Sb-substituted Si3Ge (P-4m2, 6.25% of Ge atoms replaced, dopant density 7.5×10²⁰ cm⁻³), ordered alloy, periodic array of neutral dopants, at the undoped r2SCAN lattice, no spin-orbit coupling by HSE06 on r²SCAN geometries (remark: this method missed its lab check) → c-axis electron conductivity mass of the pristine host under equivalent rigid-band n-type doping 0.414 mₑ, optical effective mass perpendicular to the c axis (undoped host, rigid bands, same electron concentration) 0.443 mₑ
In-substituted Si3Ge (P-4m2, 2.08% of Si atoms replaced, dopant density 7.5×10²⁰ cm⁻³), ordered alloy, periodic array of neutral dopants, site beside 2 Si and 2 Ge, at the undoped r2SCAN lattice, site symmetry mm2, no spin-orbit coupling by TASK on r²SCAN geometries (remark: the same calculation in HSE06 missed its lab check; another form is close in energy, and other methods may prefer it) → rigid-band c-axis hole optical mass of the dopant-free host at the same carrier concentration 0.314 mₑ, rigid-band in-plane (⊥ c) optical effective mass of the undoped host at the same hole density 0.315 mₑ
GaN:Be (P6_3mc, N_Be = 9.2×10²⁰ cm⁻³, substitutional on 2.08% of the Ga sublattice), periodic array of neutral dopants, at the undoped r2SCAN lattice, no spin-orbit coupling by LAK on r²SCAN geometries (remark: the same calculation in HSE06 missed its lab check) → rigid-band c-axis hole optical mass of the dopant-free host at the same carrier concentration 1.50 mₑ, rigid-band in-plane (⊥ c) optical effective mass of the undoped host at the same hole density 1.46 mₑ
SnO2 (P42/mnm) with P on 6.25% of the Sn sites (1.7×10²¹ cm⁻³), periodic array of neutral dopants, at the undoped r2SCAN lattice, no spin-orbit coupling by LAK on r²SCAN geometries (remark: the same calculation in HSE06 missed its lab check) → c-axis electron conductivity mass of the pristine host under equivalent rigid-band n-type doping 0.397 mₑ, optical effective mass perpendicular to the c axis (undoped host, rigid bands, same electron concentration) 0.489 mₑ
GaN (space group P63mc) doped with 2.7×10²¹ cm⁻³ Zn (6.25% of the Ga sublattice), periodic array of neutral dopants, at the undoped r2SCAN lattice, no spin-orbit coupling by TASK on r²SCAN geometries (remark: the same calculation in HSE06 missed its lab check) → rigid-band c-axis hole optical mass of the dopant-free host at the same carrier concentration 1.37 mₑ, rigid-band in-plane (⊥ c) optical effective mass of the undoped host at the same hole density 1.39 mₑ
4H-SiC (P63mc) at a substitutional B doping level of 3.8×10²⁰/cm³ (0.781% of Si lattice sites), periodic array of neutral dopants, site beside 4 C (hexagonal), at the undoped r2SCAN lattice, site symmetry 3m, no spin-orbit coupling by LAK on r²SCAN geometries (remark: the same calculation in HSE06 missed its lab check; another form is close in energy, and other methods may prefer it) → rigid-band c-axis hole optical mass of the dopant-free host at the same carrier concentration 1.18 mₑ, rigid-band in-plane (⊥ c) optical effective mass of the undoped host at the same hole density 1.17 mₑ
2H-MoSe2 (P63/mmc) with P on 6.25% of the Se sites (2.0×10²¹ cm⁻³), bulk layered crystal, periodic array of neutral dopants, at the undoped r2SCAN+rVV10 lattice, no spin-orbit coupling by LAK on r²SCAN+rVV10 geometries (remark: the same calculation in HSE06 missed its lab check) → rigid-band c-axis hole optical mass of the dopant-free host at the same carrier concentration 1.57 mₑ, rigid-band in-plane (⊥ c) optical effective mass of the undoped host at the same hole density 0.903 mₑ
2H-WSe2 (P63/mmc) with V on 3.12% of the W sites (5.0×10²⁰ cm⁻³), bulk layered crystal, periodic array of neutral dopants, at the undoped r2SCAN+rVV10 lattice, no spin-orbit coupling by LAK on r²SCAN+rVV10 geometries (remark: the same calculation in HSE06 missed its lab check) → rigid-band c-axis hole optical mass of the dopant-free host at the same carrier concentration 1.08 mₑ, rigid-band in-plane (⊥ c) optical effective mass of the undoped host at the same hole density 0.754 mₑ
SnO2 (P42/mnm) with H on 3.12% of the O sites (1.7×10²¹ cm⁻³), periodic array of neutral dopants, at the undoped r2SCAN lattice, no spin-orbit coupling by HSE06 on r²SCAN geometries (remark: this method missed its lab check) → c-axis electron conductivity mass of the pristine host under equivalent rigid-band n-type doping 0.376 mₑ, optical effective mass perpendicular to the c axis (undoped host, rigid bands, same electron concentration) 0.463 mₑ
4H-SiC (space group P6₃mc) in which Bi replaces 2.78% of the C atoms (1.3×10²¹ cm⁻³), periodic array of neutral dopants, site beside 4 Si (hexagonal), at the undoped r2SCAN lattice, site symmetry 3m, no spin-orbit coupling by HSE06 on r²SCAN geometries (remark: this method missed its lab check; another form is close in energy, and other methods may prefer it; dopant states pin the Fermi level, so the carrier count is an estimate) → c-axis electron conductivity mass of the pristine host under equivalent rigid-band n-type doping 0.662 mₑ, optical effective mass perpendicular to the c axis (undoped host, rigid bands, same electron concentration) 0.364 mₑ
2H-MoS2 (P63/mmc) substitutionally doped with arsenic to 3.7×10²⁰ cm⁻³ (1% of the sulfur sites), bulk layered crystal, periodic array of neutral dopants, at the undoped r2SCAN+rVV10 lattice, no spin-orbit coupling by TASK on r²SCAN+rVV10 geometries (remark: the same calculation in HSE06 missed its lab check) → rigid-band c-axis hole optical mass of the dopant-free host at the same carrier concentration 0.874 mₑ, rigid-band in-plane (⊥ c) optical effective mass of the undoped host at the same hole density 0.703 mₑ
In-doped Si3Ge (P-4m2, 1.5×10²¹ cm⁻³, 4.17% of Si sites substituted), ordered alloy, periodic array of neutral dopants, site beside 2 Si and 2 Ge, at the undoped r2SCAN lattice, site symmetry mm2, no spin-orbit coupling by HSE06 on r²SCAN geometries (remark: this method missed its lab check; another form is close in energy, and other methods may prefer it) → rigid-band c-axis hole optical mass of the dopant-free host at the same carrier concentration 0.374 mₑ, rigid-band in-plane (⊥ c) optical effective mass of the undoped host at the same hole density 0.375 mₑ
R3m InGaZnO4 with Hf substituted for 6.25% of the Ga atoms (7.7×10²⁰ cm⁻³), crystal with Ga and Zn in separate layers, periodic array of neutral dopants, at the undoped r2SCAN lattice, no spin-orbit coupling by LAK on r²SCAN geometries (remark: the same calculation in HSE06 missed its lab check) → c-axis electron conductivity mass of the pristine host under equivalent rigid-band n-type doping 0.400 mₑ, optical effective mass perpendicular to the c axis (undoped host, rigid bands, same electron concentration) 0.391 mₑ
2H-MoSe2 (P63/mmc) substitutionally doped with tantalum to 6.7×10²⁰ cm⁻³ (4.17% of the molybdenum sites), bulk layered crystal, periodic array of neutral dopants, at the undoped r2SCAN+rVV10 lattice, no spin-orbit coupling by TASK on r²SCAN+rVV10 geometries (remark: the same calculation in HSE06 missed its lab check) → rigid-band c-axis hole optical mass of the dopant-free host at the same carrier concentration 1.22 mₑ, rigid-band in-plane (⊥ c) optical effective mass of the undoped host at the same hole density 0.854 mₑ
Ga-doped Si3Ge (P-4m2, 1.5×10²¹ cm⁻³, 4.17% of Si sites substituted), ordered alloy, periodic array of neutral dopants, site beside 2 Si and 2 Ge, at the undoped r2SCAN lattice, site symmetry mm2, no spin-orbit coupling by TASK on r²SCAN geometries (remark: the same calculation in HSE06 missed its lab check; another form is close in energy, and other methods may prefer it) → rigid-band c-axis hole optical mass of the dopant-free host at the same carrier concentration 0.344 mₑ, rigid-band in-plane (⊥ c) optical effective mass of the undoped host at the same hole density 0.343 mₑ
InGaZnO4 (R3m) with Nb on 11.1% of the Zn sites (1.4×10²¹ cm⁻³), crystal with Ga and Zn in separate layers, periodic array of neutral dopants, at the undoped r2SCAN lattice, no spin-orbit coupling by TASK on r²SCAN geometries (remark: the same calculation in HSE06 missed its lab check) → c-axis electron conductivity mass of the pristine host under equivalent rigid-band n-type doping 0.557 mₑ, optical effective mass perpendicular to the c axis (undoped host, rigid bands, same electron concentration) 0.444 mₑ